formula & space group & system & theory & remark & mass-weighted displacement ΔQ between the charge states (0/-1) [amu^½ Å] & largest displacement of an atom between the charge states (0/-1) [Å] \\
\hline
monoclinic hafnium dioxide & P2$_1$/c, No. 14 & Ru interstitial, spin magnetic moments of 0 and 1 μB in charge states 0 and -1, respectively, metastable in charge state 0 & DD-r²SCAN & one charge is never the lowest (negative U) & 4.41 & 0.53 \\